{"formula": "hexagonal LiICl2", "sg": "P63/mmc", "xc": "r2SCAN+D4", "remark": "doubtful: it includes the strain energy of another functional's geometry", "E_form [eV atom⁻¹]": -1.19}
{"formula": "rhombohedral InBNAs", "sg": "R3m", "xc": "DFT (PBEsol)", "E_form [eV atom⁻¹]": -0.11}
{"formula": "W3Zn", "sg": "Pm-3n", "xc": "HSE06 hybrid DFT", "E_form [eV atom⁻¹]": 0.26}
{"formula": "BaAuZn2", "sg": "R-3m", "xc": "OFR2", "remark": "doubtful: it includes the strain energy of another functional's geometry", "E_form [eV atom⁻¹]": -0.39}